Computed values

We ran r²SCAN on AgBiZrS₄ (Imma, #74) and found that its electronic permittivity is 9.19, its ionic permittivity is 24.1, its refractive index is 3.03, its birefringence is 0.143, its reflectance below the gap is 0.254 and its electronic polarisability is 29.7 Å³ per formula unit. We ran r²SCAN and HSE06 on Sr₅O(PO₄)₃ (P6₃/m, #176) and found that its electronic permittivity is 2.66, its ionic permittivity is 6.48, its refractive index is 1.63, its birefringence is 0.018, its reflectance below the gap is 0.058 and its electronic polarisability is 25.7 Å³ per formula unit. We ran HSE on cubic BP and found that its electronic permittivity is 8.35, its refractive index is 2.89, its birefringence is 0.000, its reflectance below the gap is 0.236 and its electronic polarisability is 3.96 Å³ per formula unit. As measured, it has an electronic permittivity of 7.8 (300 K) and a refractive index of 3.251 (at 500 nm, 298 K). We ran r²SCAN+U and HSE06 on Sr₂Co₃O₈ (P1̄, #2) and found that its electronic permittivity is 5.83, its ionic permittivity is 6.10, its refractive index is 2.41, its birefringence is 0.656, its reflectance below the gap is 0.172 and its electronic polarisability is 23.0 Å³ per formula unit. When NZP-type SrZr₄(PO₄)₆ is calculated with HSE, the electronic permittivity is 2.74, the refractive index is 1.66, the birefringence is 0.011, the reflectance below the gap is 0.061 and the electronic polarisability is 45.4 Å³ per formula unit. When Ga₃AsS₃ (Cm, #8) is calculated with HSE, the electronic permittivity is 6.25, the refractive index is 2.50, the birefringence is 0.094, the reflectance below the gap is 0.184 and the electronic polarisability is 24.0 Å³ per formula unit. When SrLaAl3O7 (Cmm2) is calculated with r²SCAN, the electronic permittivity is 3.10, the ionic permittivity is 7.13, the refractive index is 1.76, the birefringence is 0.037, the reflectance below the gap is 0.076 and the electronic polarisability is 16.0 Å³ per formula unit. When BaSnTeO₆ (P3̄1c, #163) is calculated with r²SCAN, the electronic permittivity is 3.23, the ionic permittivity is 6.17, the refractive index is 1.80, the birefringence is 0.128, the reflectance below the gap is 0.081 and the electronic polarisability is 14.6 Å³ per formula unit. We ran HSE on In₃SiF₇ (Cm, #8) and found that its electronic permittivity is 3.69, its refractive index is 1.92, its birefringence is 0.150, its reflectance below the gap is 0.100 and its electronic polarisability is 20.7 Å³ per formula unit. We ran r²SCAN and PBEsol+U on Ru₂O₅ (C2/m, #12) and found that its electronic permittivity is 17.6, its ionic permittivity is 8.34, its refractive index is 4.19, its birefringence is 2.350, its reflectance below the gap is 0.378 and its electronic polarisability is 17.6 Å³ per formula unit. We ran r²SCAN on weberite-type Na₂Te₂O₇ and found that its electronic permittivity is 3.52, its ionic permittivity is 8.31, its refractive index is 1.88, its birefringence is 0.075, its reflectance below the gap is 0.093 and its electronic polarisability is 14.9 Å³ per formula unit. We ran r²SCAN+U and HSE06 on Ce(HCO₂)₃ (R3m, #160) and found that its electronic permittivity is 2.86, its ionic permittivity is 4.75, its refractive index is 1.69, its birefringence is 0.015, its reflectance below the gap is 0.066 and its electronic polarisability is 12.4 Å³ per formula unit. When Zr₃SnO₈ (P4̄3m, #215) is calculated with HSE, the electronic permittivity is 4.68, the refractive index is 2.16, the birefringence is 0.000, the reflectance below the gap is 0.135 and the electronic polarisability is 17.7 Å³ per formula unit. When laihunite (Fe₃Si₂O₈) is calculated with r²SCAN+U and HSE06, the electronic permittivity is 3.89, the ionic permittivity is 6.99, the refractive index is 1.97, the birefringence is 0.038, the reflectance below the gap is 0.107 and the electronic polarisability is 16.8 Å³ per formula unit. We ran HSE on Y₂Cu(SO₄)₂(TeO₃)₂ (P1̄, #2) and found that its electronic permittivity is 3.29, its refractive index is 1.82, its birefringence is 0.115, its reflectance below the gap is 0.084 and its electronic polarisability is 29.0 Å³ per formula unit. We ran HSE on α-GaAsO₄ and found that its electronic permittivity is 2.80, its refractive index is 1.67, its birefringence is 0.027, its reflectance below the gap is 0.063 and its electronic polarisability is 7.38 Å³ per formula unit.